1. C38H22Br2N2O6Zn [P-1, No. 2]: r²SCAN+rVV10 shifted to the HSE06 gap refractive index at 589 nm (at 28° from a) 1.69, refractive index at 589 nm (at 26° from c) 2.19, refractive index at 589 nm (at 24° from b) 2.70
2. Cd(SO2)2(AsF6)2 [Fdd2, No. 43]: r²SCAN shifted to the HSE06 gap refractive index at 589 nm (along a) 1.55, refractive index at 589 nm (along b) 1.59, refractive index at 589 nm (along c) 1.53
3. Bi3PS3 [P21/m, No. 11]: r²SCAN+rVV10 shifted to the HSE06 gap refractive index at 589 nm (along b) 5.01, refractive index at 589 nm (nearly perpendicular to the bc plane) 5.40, refractive index at 589 nm (at 5° from c) 5.00
4. LiBa2ReN4 [P21/m, No. 11]: r²SCAN shifted to the HSE06 gap refractive index at 589 nm (along b) 2.42, refractive index at 589 nm (nearly perpendicular to the bc plane) 2.46, refractive index at 589 nm (at 8° from c) 2.48
5. AuSbSe [Pc, No. 7]: r²SCAN+rVV10 shifted to the HSE06 gap refractive index at 589 nm (at 5° from a) 3.70, refractive index at 589 nm (along b) 5.07, refractive index at 589 nm (nearly perpendicular to the ab plane) 5.53
6. PdAuF6 [P-1, No. 2]: r²SCAN shifted to the HSE06 gap refractive index at 589 nm (at 24° from b) 2.33, refractive index at 589 nm (at 52° from c) 2.70, refractive index at 589 nm (at 40° from c) 3.57
7. LiCuPu2O2Se2 [P-4m2, No. 115]: r²SCAN shifted to the HSE06 gap refractive index at 589 nm (across c) 4.13, refractive index at 589 nm (along c) 3.95
8. K2Cr2US6 [C2/m, No. 12]: r²SCAN shifted to the HSE06 gap refractive index at 589 nm (perpendicular to the ab plane) 2.20, refractive index at 589 nm (along b) 2.63, refractive index at 589 nm (along a) 2.75
9. C12H18O7 [P-1, No. 2]: r²SCAN+rVV10 shifted to the HSE06 gap refractive index at 589 nm (nearly perpendicular to the ab plane) 1.52, refractive index at 589 nm (at 7° from a) 1.55, refractive index at 589 nm (at 4° from b) 1.64
10. BaSn2O3 [Imma]: r²SCAN shifted to the HSE06 gap refractive index at 589 nm (along a) 2.60, refractive index at 589 nm (along b) 2.65, refractive index at 589 nm (along c) 2.35
11. CaAgScTe3 [C2/m]: r²SCAN+rVV10 shifted to the HSE06 gap refractive index at 589 nm (along b) 3.89, refractive index at 589 nm (at 11° from c) 3.85, refractive index at 589 nm (at 23° from a) 4.15
12. AgAs3O8 [C2/m]: r²SCAN shifted to the HSE06 gap refractive index at 589 nm (along b) 1.86, refractive index at 589 nm (at 38° from a) 1.89, refractive index at 589 nm (at 40° from c) 2.02
13. Ag2Cr3NbS8 [C2, No. 5]: r²SCAN shifted to the HSE06 gap refractive index at 589 nm (perpendicular to the bc plane) 3.31, refractive index at 589 nm (along c) 3.44, refractive index at 589 nm (along b) 3.45
14. PbZr(BO3)2 [R-3c, No. 167]: r²SCAN shifted to the HSE06 gap refractive index at 589 nm (across c) 2.00, refractive index at 589 nm (along c) 1.93
15. Ga3Sn5F19 [I4cm, No. 108]: r²SCAN shifted to the HSE06 gap refractive index at 589 nm (across c) 1.73, refractive index at 589 nm (along c) 1.69
16. C14H12O5 [P-1, No. 2]: r²SCAN+rVV10 shifted to the HSE06 gap refractive index at 589 nm (at 32° from b) 1.57, refractive index at 589 nm (at 12° from c) 1.89, refractive index at 589 nm (at 51° from a) 2.09